1. C15 Ir2Sc in Fd-3m, Ti incorporated on the Sc sublattice, site fraction 1/8: GGA-PBEsol electronic density of states near the Fermi level (within about 0.4 eV) 0.827 states/eV per atom